DFT results

La<sub>2</sub>Zn<sub>3</sub>Ga<sub>2</sub> (C2/m, no. 12) was studied in DFT (LDA), where its ΔE<sub>f</sub> equals -0.47 eV atom⁻¹.
ordered MgZn<sub>0.25</sub>Cd<sub>0.75</sub>LaIn (P-43m, no. 215) was studied in DFT-PBEsol, where its G<sub>Hill</sub> equals 29.21 GPa, its polycrystalline Young's modulus (Hill) equals 74.38 GPa, its maximum zone-centre phonon frequency ω<sub>max</sub> of the modelled cell equals 192.7 cm^-1, its MgLaZnIn–MgLaCdIn mixing energy (F-43m endmembers as reference) equals 0.004 meV per atom, its ν<sub>H</sub> equals 0.273 and its polycrystalline P-wave velocity equals 3.845 km s⁻¹.
Within DFT-PBEsol, neutral Sr on the Au site in SrPd<sub>3</sub>Au<sub>2</sub> (P6/mmm, no. 191) (36-atom cell) is found to have a DOS near E<sub>F</sub> (about ±0.4 eV) of 0.494 states/eV per atom.
Tl<sub>2</sub>CS<sub>3</sub> (C2/c, no. 15) was studied in DFT-r2SCAN, where its a equals 11.02 Å, its unit-cell edge length b equals 6.796 Å, its lattice constant c equals 9.314 Å, its ρ equals 5.596 g/cm3, its mean NN distance equals 2.173 Å and its interaxial angle β in the conventional cell equals 118.4 degrees.
Within DFT-PBEsol, the (111) surface plane of vacancy-ordered double perovskite Cs<sub>2</sub>SnBr<sub>6</sub> (18.7 Å film) is found to have an E<sub>surf</sub> of 0.07 J/m².
Within vdW-DF2, the (11-20) surface plane of CsRhSe<sub>2</sub> (P-3m1, no. 164) (11.6 Å film) is found to have an electron affinity (EA) of 3.11 eV.
Within DFT-r2SCAN, Ru<sub>4</sub>IrPtNi<sub>2</sub>Al<sub>8</sub> (Fmm2, no. 42) is found to have an average nearest-neighbor distance around Ir (CN = 14) of 2.743 Å.
Within DFT-HSE06, a Hg-for-Ga substitution (site 2 of 2) in Ga<sub>6</sub>N<sub>3</sub>P<sub>2</sub>As (C222, no. 21) (8.33% Hg) is found to have a computed HOMO-LUMO gap of 0.430 eV, a total magnetic moment per cell of 1 μ_B and a largest on-site spin moment of 0.197 μ_B.
Within DFT-r2SCAN, L12 PtAu<sub>3</sub> is found to have a DOS near E<sub>F</sub> (about ±0.4 eV) of 0.460 states/eV per atom and a mixing enthalpy (reference states: Pt and Au, both in space group Fm-3m) of 32.65 meV per atom.
Within DFT-r2SCAN, Ca<sub>3</sub>YPt<sub>4</sub> (I4/mmm, no. 139) is found to have an a of 4.900 Å and a lattice constant c of 13.92 Å.
The (11-20) surface plane of ScAuIn (P6<sub>3</sub>/mmc, no. 194) (9.5 Å film) was studied in r2SCAN+SOC (remark: doubtful: it includes the strain energy of another functional's geometry), where its E<sub>surf</sub> equals 1.17 J/m².
Neutral Ga on the Y site in ordered YSc<sub>0.5</sub>Ga<sub>0.5</sub>N<sub>2</sub> (C2/m, no. 12) (32-atom cell, from the pure elements) was studied in DFT-HSE06 (remark: doubtful: it includes the strain energy of another functional's geometry), where its defect formation enthalpy ΔH<sub>f</sub> equals 3.33 eV.
Within PET-MAD-S 1.6 (machine-learned potential), the (001) surface plane of TaIrSi (Pnma, no. 62) (3.6 Å film) is found to have an E<sub>surf</sub> of 2.80 J/m².
Within MACE-MPA-0 (machine-learned potential), a neutral P interstitial in Ca3BPO3 (P63/mmc) (48-atom cell, from the pure elements) is found to have a defect formation enthalpy ΔH<sub>f</sub> of 0.74 eV.
The (001) surface plane of MgV<sub>2</sub>O<sub>6</sub> (C2/c, no. 15) (5.4 Å film) was studied in PBEsol+U, where its electron affinity (EA) equals 4.28 eV.
Within HSE12s, the (100) surface of CsMgBi (P4/nmm) (5.0 Å film) is found to have a computed lowest direct band-gap energy E<sub>dir</sub> of 1.295 eV.
A neutral O interstitial in Ag<sub>2</sub>AuGaF<sub>6</sub> (C2/m, no. 12) (30-atom cell) was studied in GW (G0W0 from HSE06), where its computed max. energy gap near E<sub>F</sub> equals 2.589 eV and its computed HOMO-LUMO gap equals 2.589 eV.
Within DFT-r2SCAN, Fe8Co2Ni5Pt (I-42m) (middle pair) is found to have a DOS near E<sub>F</sub> (about ±0.4 eV) of 0.731 states/eV per atom, a spin polarisation near the Fermi level of -63.24 %, a total magnetic moment per cell of 60.95 μ_B, a largest on-site spin moment of 3.090 μ_B and an E(pair) − E(isolated defects) of -0.085 eV.
Within DFT-PBEsol, neutral interstitial C in Hf<sub>6</sub>ZrC<sub>3</sub>N<sub>4</sub> (C2/m, no. 12) (42-atom cell) is found to have a DOS near E<sub>F</sub> (about ±0.4 eV) of 0.245 states/eV per atom.
The (100) surface of perovskite LuGaO3 (Pnma) (11.0 Å film) was studied in HISS, where its computed energy band gap equals 5.03 eV.
Pt<sub>2</sub>Cu<sub>5</sub>Zn (Pbam, no. 55) was studied in HLE17, where its DOS near E<sub>F</sub> (about ±0.4 eV) equals 0.200 states/eV per atom.
Te substituting for Se in PbSe2 (Pa-3) (1 in 16) was studied in DFT-HSE06, where its computed max. energy gap near E<sub>F</sub> equals 0.989 eV and its computed HOMO-LUMO gap equals 0.989 eV.
A neutral vanadium vacancy defect in VCuAl (I4mm, no. 107) (27-atom cell) was studied in DFT-r2SCAN, where its DOS near E<sub>F</sub> (about ±0.4 eV) equals 0.466 states/eV per atom.
Within DFT-HSE06, the (100) surface plane of ordered Mg<sub>0.5</sub>Cd<sub>0.5</sub>S (P-4m2, no. 115) (18.3 Å film) is found to have an E<sub>surf</sub> of 0.50 J/m².